First-principles data

Formula  Theory  Result
BiBrTe on BiTeBr  r2SCAN+rVV10 with HSE06 band edges  barrier height for electrons going from BiTeBr to BiBrTe 1.036 eV
monolayer WTe2 stacked on monolayer PbI2  r2SCAN+rVV10 with HSE06 band edges  barrier height for electrons going from PbI2 to WTe2 0.738 eV
GeBi2Te4 on PtSe2  r2SCAN+rVV10 with HSE06 band edges  barrier height for electrons going from PtSe2 to GeBi2Te4 -0.761 eV
monolayer GeBi2Te4 stacked on monolayer WSi2N4  r2SCAN+rVV10 with HSE06 band edges  barrier height for electrons going from WSi2N4 to GeBi2Te4 -1.791 eV
monolayer ZrSeS stacked on monolayer Bi2Te3  r2SCAN+rVV10 with HSE06 band edges  barrier height for electrons going from Bi2Te3 to ZrSeS 0.352 eV
monolayer GeH stacked on monolayer PbI2  r2SCAN+rVV10 with HSE06 band edges  barrier height for electrons going from PbI2 to GeH 1.150 eV
monolayer GaGeTe stacked on monolayer PbI2  r2SCAN+rVV10 with HSE06 band edges  barrier height for electrons going from PbI2 to GaGeTe 0.604 eV
monolayer BiTeCl stacked on monolayer GaSe  r2SCAN+rVV10 with HSE06 band edges  barrier height for electrons going from GaSe to BiTeCl -2.467 eV